Computed values

Compound	Space group	Case	Method	Remark	Substitution energy E_sub [eV]
Ga4NPAs2	Pmm2	Sb substituting for N, 1 in 4	HSE06 hybrid DFT	-	-0.5
orthorhombic magnesium orthosilicate	#36	tin atom occupying a silicon lattice site, on 1 of 6 sublattice sites	HSE06 hybrid DFT	-	3.9
monoclinic silica	#9	germanium atom occupying a silicon lattice site (site 2 of 2), on 1 of 16 sublattice sites	HSE06 hybrid DFT	doubtful: it includes the strain energy of another functional's geometry	3.9
Nb2W2Ge3Si5	Pmm2	Sb substituting for Ge (site 2 of 3), 1 in 6	r2SCAN meta-GGA	-	1.0
Y2PtSi3	P6/mmm	Ti substituting for Y (next to 12 Si), 1 in 8	PET-MAD-S 1.6 (machine-learned potential)	-	2.0
tetragonal Cu3SbTe4	#121	zinc atom occupying a copper lattice site (site 2 of 2), on 1 of 12 sublattice sites	HSE06 hybrid DFT	doubtful: it includes the strain energy of another functional's geometry	-0.4
LaAg2SnGe	I4mm	Si substituting for Ge, 1 in 5	r2SCAN meta-GGA	-	0.1
monoclinic In7P2As4Sb	#8	lead atom occupying an indium lattice site (site 7 of 7), on 1 of 21 sublattice sites	r²SCAN+SOC	doubtful: it includes the strain energy of another functional's geometry	1.5
bixbyite indium(III) oxide	#206	bismuth atom occupying an indium lattice site (site 1 of 2), on 1 of 16 sublattice sites	HSE06 hybrid DFT	doubtful: it includes the strain energy of another functional's geometry	1.9
monoclinic ZrTiTe4	#10	nickel atom occupying a titanium lattice site, on 1 of 4 sublattice sites	r2SCAN meta-GGA	doubtful: it includes the strain energy of another functional's geometry	2.8
tetragonal Sr2HFCl2	#115	bromine atom occupying a chlorine lattice site, on 1 of 16 sublattice sites	DFT (PBEsol)	-	0.5
orthorhombic MgPt3O6	#65	scandium atom occupying a magnesium lattice site, on 1 of 4 sublattice sites	mBEEF	doubtful: it includes the strain energy of another functional's geometry	-1.7